Ge_Sb in potassium silver antimonide K₃Ag₃Sb₂ (R3̄m, #166) (1 in 8) was studied in r²SCAN+rVV10, where its net spin moment of the cell equals 1 μB and its largest spin moment on one atom equals 0.250 μB.

KAu2AsO4 (I-42m) was studied in PBEsol, where its volume equals 15.0 Å³ per atom.

The (101) surface of Zr4CuAs (P4/mcc) (8.3 Å film) was studied in r2SCAN, where its work function equals 3.53 eV.

Within HISS, a (100) film of ZrPd2Al5 (about 10 Å thick (on the ordered crystal's own axes)) is found to have a work function of 4.56 eV.

antifluorite lithia (311) (13.8 Å film) was studied in HSE06, where its electron affinity equals 1.17 eV.

Within EV93, the strontium copper oxide SrCuO₄ (P1̄, #2) (remark: doubtful) is found to have a hole mass (harmonic mean over directions) of 3.403 m_e.

Within LDA, Ta_Zr in ZrGeSSe₃ (Cmc2₁, #36) (1 in 6) (remark: doubtful) is found to have a net spin moment of the cell of 0.201 μB and a largest spin moment on one atom of 0.077 μB.

Within HSE06, the cadmium zinc selenide CdZn₂Se₃ (I4̄m2, #119) is found to have a calculated widest gap near the Fermi level of 1.918 eV and a calculated gap between filled and empty levels of 1.918 eV.

A (100) film of Ti2WB2 (about 9 Å thick (on the ordered crystal's own axes)) was studied in optB86b-vdW, where its density of states within about 0.2 eV of the Fermi level equals 0.636 states/eV per atom.

A neutral Ga vacancy (next to 2 Ga and 8 Nb) in Nb10Ga3Sn3 (P1) (32-atom cell) was studied in r2SCAN, where its mean outward shift of the defect site's first shell of neighbours equals -0.072 Å and its largest shift of a host atom equals 0.118 Å.

Ba2AuO2I (R-3m) was studied in PBEsol, where its bulk modulus equals 43 GPa.

The (001) surface of AuBiAs (P213) (6.6 Å film) was studied in HSE06 (remark: doubtful: this k-mesh is coarse for a metal), where its ionization potential equals 4.79 eV.

Within HSE06, V_Ba× (site 1 of 2) in barium niobium iron oxide Ba₃NbFe₂O₉ (P3̄m1, #164) (30-atom cell, from the pure elements) (remark: doubtful: it includes the strain energy of another functional's geometry) is found to have a defect formation energy of 9.51 eV.

Within MACE-MPA-0+D3(BJ) (machine-learned potential), Be2Ge2PSb2As (P1) is found to have a bulk modulus of 74 GPa.

Within N12, a (110) film of Au5CuBi4 (about 12 Å thick) is found to have a density of states within about 0.2 eV of the Fermi level of 0.502 states/eV per atom.

Within r2SCAN, the (0001) surface plane of yttrium palladium boride Y₂Pd₆B (R3̄m, #166) (18.5 Å film) is found to have a work function of 4.28 eV.